DFT results

| compound | system | method | remark | initial-state O 1s binding-energy shift (relative to its element's mean in the defect-free film) [eV] | initial-state O 1s binding-energy shift (relative to the same atom without the defect) [eV] |
|---|---|---|---|---|---|
| a-InZnO (In:Zn = 1:2) | O atom (bonded to 1 In and 3 Zn; 3.44 Å from the defect) at an O vacancy holding two H (charge +2; as one H on metal and a hydroxyl; the missing O was bonded to 2 In and 2 Zn; nearest metals Zn at 1.9 Å, In at 2.4 Å, Zn at 2.7 Å, In at 2.7 Å and Zn at 3.1 Å) | r2SCAN | not checked against measurements; a learned potential made the glass; without the cell's charged background, about 0.2 eV higher per unit of positive charge; with the core hole its sign may differ | 0.19 | -0.07 |